{"formula": "Sr3CaZn2", "case": "(110)-oriented film, thickness of about 8 Å, with substitution of the outermost Ca by Ba", "xc": "WC", "work function φ [eV]": 1.20}
{"formula": "TaRhCu4", "sg": "F-43m, #216", "case": "substitutional Pd impurity at the Cu site, Pd doping level: 6.25%", "xc": "r2SCAN+SOC", "density of states within about 0.4 eV of the Fermi energy [states/eV per atom]": 0.437}
{"formula": "Cd2MgS3", "sg": "Cc", "xc": "DFT (r2SCAN)", "theoretical bandgap [eV]": 2.29}
{"formula": "CsRb3Mg4P4", "sg": "I4mm, #107", "xc": "TPSS", "directional harmonic mean hole mass ⟨1/mh*⟩⁻¹ [m_e]": 0.769}
{"formula": "stage-1 LiC6", "case": "(10-10) surface, 11.2 Å thick layer", "xc": "DFT (LDA)", "density of states within about 0.2 eV of the Fermi energy [states/eV per atom]": 0.284}
{"formula": "Co5Pd3", "sg": "I4/mmm", "case": "neutral Pd vacancy (next to 10 Co and 2 Pd), 32-atom cell, Pd-rich", "xc": "PET-OMat-S (machine-learned potential)", "defect formation enthalpy ΔHf [eV]": 1.84}
{"formula": "Ge2Bi2S2Te3", "sg": "R3m, #160", "case": "neutral vacancy on the Te sublattice (next to 6 Bi), supercell size: 36 atoms", "xc": "rVV10", "remark": "doubtful", "cell spin magnetic moment [μB]": 0.148, "max. atomic spin moment ms [μB]": 0.036}
{"formula": "Pt", "sg": "P63/mmc, #194", "case": "(10-10) surface, 9.5 Å thick layer", "xc": "TM", "density of states within about 0.4 eV of the Fermi energy [states/eV per atom]": 1.203}
{"formula": "TiTe5", "sg": "Cmcm, #63", "case": "two-dimensional crystal, 2 layers thick", "xc": "DFT (LDA)", "remark": "doubtful", "work function φ [eV]": 4.66}
{"formula": "RbScGeCl6", "sg": "P312, #149", "case": "(11-20) surface, 13.3 Å thick layer", "xc": "DFT (r2SCAN)", "surface energy per unit area [J m-2]": 0.14}
{"formula": "CaCu2Al", "sg": "R3m, #160", "case": "(11-20) surface, 8.3 Å thick layer", "xc": "rev-vdW-DF2", "density of states within about 0.2 eV of the Fermi energy [states/eV per atom]": 0.655}
{"formula": "Cd3Hg2Se4Te", "sg": "P1, #1", "xc": "B3LYP", "theoretical largest eigenvalue gap in the neighborhood of the Fermi level [eV]": 0.626, "theoretical energy separation between the highest filled and lowest empty states [eV]": 0.626}
{"formula": "ZrSi2C3", "sg": "Cm, #8", "xc": "hybrid DFT (HSE06)", "Voigt–Reuss–Hill shear modulus [GPa]": 70.11, "polycrystalline Young's modulus (Hill) [GPa]": 187.7, "Poisson's ratio νH in the Hill approximation": 0.338, "isotropic aggregate VP [km/s]": 8.253, "vt (polycrystal) [km/s]": 4.079, "Debye temperature from elastic constants [K]": 594.7}
{"formula": "Nb2Ni3Al", "sg": "P63/mmc, #194", "xc": "r2SCAN+rVV10", "density of states within about 0.4 eV of the Fermi energy [states/eV per atom]": 1.220}
{"formula": "IrPt2Al3", "sg": "Fmmm, #69", "case": "substitutional Ge impurity at the Al site (next to 4 Al, 2 Ir and 6 Pt), 1-in-12 replacement", "xc": "DFT-PBEsol", "density of states within about 0.4 eV of the Fermi energy [states/eV per atom]": 0.257}
{"formula": "RbIrTe2", "sg": "R-3m, #166", "case": "(11-20) surface, 10.3 Å thick layer", "xc": "hybrid DFT (HSE06)", "IP [eV]": 3.61}
{"formula": "HP3-SiS2", "case": "substitutional Fe impurity at the Si site, Fe doping level: 6.25%", "xc": "hybrid DFT (HSE06)", "a-axis length [Å]": 5.619, "c [Å]": 8.628, "mean dopant-site bond length (CN = 4) [Å]": 2.219, "atomic volume change ΔΩ/Ω0 [%]": 0.453}
{"formula": "Ni8BC3", "sg": "P422", "xc": "SCAN", "remark": "doubtful: it includes the strain energy of another functional's geometry", "enthalpy of formation [eV atom⁻¹]": 0.29}
{"formula": "Ir5ZnAl4", "sg": "P4/mmm", "case": "(110) surface, 8.4 Å film", "xc": "DFT (r2SCAN)", "density of states within about 0.2 eV of the Fermi energy [states/eV per atom]": 0.484}
{"formula": "Cu2NiAsS4", "sg": "I-42m, #121", "case": "(1 0 0) surface, 7.8 Å thick layer", "xc": "DFT-PBEsol", "density of states within about 0.2 eV of the Fermi energy [states/eV per atom]": 0.532}
{"formula": "Ba2Pt6SnGe", "sg": "C2/m", "case": "neutral Ge-on-Pt antisite (site 2 of 2), 30-atom cell, from the pure elements", "xc": "DFT-PBEsol", "defect formation enthalpy ΔHf [eV]": 0.57}
{"formula": "La3PSe2", "sg": "P-3m1", "case": "neutral N interstitial, 24-atom cell, from the pure elements", "xc": "DFT (r2SCAN)", "remark": "doubtful", "defect formation enthalpy ΔHf [eV]": -1.01}
{"formula": "La3Ag4Sn2Ge2", "sg": "C2/m, #12", "case": "(1 1 0) surface, 6.5 Å thick layer", "xc": "DFT-PBEsol", "surface energy per unit area [J m-2]": 1.13}
{"formula": "Hg4Zn3Te7", "sg": "Cm, #8", "case": "neutral vacancy on the Te sublattice (site 2 of 7), supercell size: 42 atoms", "xc": "DFT (r2SCAN)", "average nearest-neighbor outward relaxation at the defect site [Å]": 0.074, "maximum host-atom displacement [Å]": 1.911}